Calculated properties

Y0.6Ti0.4O1.7/4H-SiC insulator-semiconductor interface; r²SCAN (remark: a learned potential made the glass); ρ (insulator) 4.41 g/cm^3; ε_inf (insulator) 4.08
Sc0.9Mg0.1O1.45/GaN insulator-semiconductor interface; r²SCAN (remark: a learned potential made the glass); ρ (insulator) 3.57 g/cm^3; ε_inf (insulator) 4.05
Al0.5Mg0.5O0.76N0.33/GaN insulator-semiconductor interface; r²SCAN (remark: a learned potential made the glass); ρ (insulator) 2.89 g/cm^3; ε_inf (insulator) 3.24
Si0.7Hf0.3O2/4H-SiC insulator-semiconductor interface; r²SCAN (remark: a learned potential made the glass); ρ (insulator) 3.71 g/cm^3; ε_inf (insulator) 2.46
Ba2Y2O5/GaN insulator-semiconductor interface; r²SCAN (remark: a learned potential made the glass); ρ (insulator) 4.92 g/cm^3; ε_inf (insulator) 3.53
La0.9Hf0.1O1.55/GaN insulator-semiconductor interface; r²SCAN (remark: a learned potential made the glass); ρ (insulator) 6.41 g/cm^3; ε_inf (insulator) 4.19
Si0.7Sc0.3O1.59N0.18/GaN insulator-semiconductor interface; r²SCAN (remark: a learned potential made the glass); ρ (insulator) 2.56 g/cm^3; ε_inf (insulator) 2.62
Ti0.8Nb0.2O2.1/GaN insulator-semiconductor interface; r²SCAN (remark: a learned potential made the glass); ρ (insulator) 3.52 g/cm^3; ε_inf (insulator) 4.63
NbTaO5/4H-SiC insulator-semiconductor interface; r²SCAN (remark: a learned potential made the glass); ρ (insulator) 5.04 g/cm^3; ε_inf (insulator) 3.92
PrYO3/4H-SiC insulator-semiconductor interface; r²SCAN (remark: a learned potential made the glass); ρ (insulator) 5.57 g/cm^3; ε_inf (insulator) 3.92
amorphous Sc0.5Sn0.5O1.07N0.46 on 4H-SiC; r²SCAN (remark: a learned potential made the glass); ρ (insulator) 4.81 g/cm^3
amorphous Ba0.5Nb0.5O1.27N0.32 on 4H-SiC; r²SCAN (remark: a learned potential made the glass); ρ (insulator) 4.60 g/cm^3; ε_inf (insulator) 3.68
Si0.8B0.2O1.38N0.35/GaN insulator-semiconductor interface; r²SCAN (remark: a learned potential made the glass); ρ (insulator) 2.25 g/cm^3; ε_inf (insulator) 2.36
Nb0.8Ca0.2O2.2/GaN insulator-semiconductor interface; r²SCAN (remark: a learned potential made the glass); ρ (insulator) 3.42 g/cm^3; ε_inf (insulator) 3.33
Ta0.8Si0.2O2.06N0.23/4H-SiC insulator-semiconductor interface; r²SCAN (remark: a learned potential made the glass); ρ (insulator) 6.32 g/cm^3; ε_inf (insulator) 3.95
Nd0.8Sc0.2O1.5/GaN insulator-semiconductor interface; r²SCAN (remark: a learned potential made the glass); ρ (insulator) 6.09 g/cm^3; ε_inf (insulator) 4.09